Calculated properties

| Formula | Space group | System | Functional | Result | observed |
|---|---|---|---|---|---|
| MoAl2O6 | P42/mnm | - | Boltzmann equation in r²SCAN | coherence fraction κ_C/(κ_P + κ_C) at 300 K from r2SCAN BTE calculations 6.84 %; κ_L,max/κ_L,min at 300 K (r2SCAN, BTE) 1.23; minimum principal component of κ_ph(300 K) from the BTE at the r²SCAN level 9.76 W/m·K; mean relative phonon linewidth at 300 K (BTE, r2SCAN) 2.13 %; average lattice thermal conductivity at 300 K from the Boltzmann transport equation with r2SCAN 11.28 W/m·K | - |
| SnMgAsP | I212121 | - | AMSET without the carriers' screening of phonons (r²SCAN's bands fitted to HSE06's, with spin-orbit coupling) | AMSET thermopower at n = 10¹⁹ cm⁻³ and T = 600 K -150 μV K⁻¹; 1/τ_POP (electrons, pure crystal, 600 K) 26.3 per ps; fraction of electron scattering due to polar phonons in the pure crystal at 600 K 95 %; electrical conductivity at an electron concentration of 10¹⁹ cm⁻³ and 600 K (AMSET) 329 S/cm | - |
| Zr3In | P63/mmc | - | r2SCAN | mass density 7.18 g/cc; formation energy with respect to competing phases 24 meV/atom; cohesion energy 5.14 eV per atom; density of states at the Fermi level 0.66 per eV per atom | - |
| Mn6LuGe6 | P6/mmm | - | r2SCAN | B_0 137 GPa | - |
| Ga12NiHo4 | Im-3m | - | r2SCAN | formation energy per atom -0.60 eV per atom | - |
| rock-salt SrS | - | - | r2SCAN | clamped-ion permittivity ε_∞ computed with the r2SCAN functional 4.30 | electronic permittivity 4.4 (rock-salt) |
| LiF | Fm-3m | - | r²SCAN0, of the electrons alone, at long wavelengths | birefringence magnitude 0.000; RI 1.392 | refractive index 1.4 (at 1060 nm, 298 K) |
| Cd12Nd | I4/mmm | (001)-oriented surface | r2SCAN | vacuum work function 3.97 eV | - |
| Mg2BaSi2O7 | C2/c | temperature: 300 | Boltzmann equation in PET-MAD, on a structure that the potential relaxed and DFT didn't | mean phonon thermal conductivity κ_ph at 300 K from the Peierls-Boltzmann equation with a learned interatomic potential 1.92 W/m·K; κ_L along the highest-κ_L direction (BTE, MLIP, 300 K) 2.17 W/m·K; lattice thermal conductivity along the least conductive direction at 300 K (BTE, machine-learned potential) 1.51 W/m·K; max-to-min anisotropy ratio of the phonon thermal conductivity at 300 K from BTE calculations with a machine-learned force field 1.44; MLIP-BTE average κ_lat at 300 K with no isotope scattering 1.92 W/m·K; mean relative phonon linewidth at 300 K (BTE, machine-learning potential) 3.03 % | - |
| AlNa3As2 | Ibam | - | DD-RSH-CAM with spin-orbit coupling | computed energy band gap 2.05 eV | - |
| Ga4GeBi2Te | I-42m | - | r²SCAN+rVV10 | phonon mean-free-path at a normalised accumulated thermal conductivity of 0.5 at 300 K (Peierls–Boltzmann equation, r²SCAN) 174.8 nm; four-phonon scattering fraction for heat-carrying modes at 300 K from the Boltzmann transport equation with r2SCAN 13.1 % | - |
| ordered Mg0.5Hg0.5SiP2 | I-4 | temperature: 900, carriers: holes, doping: 19 | r2SCAN | AMSET input longitudinal modulus 139 GPa | - |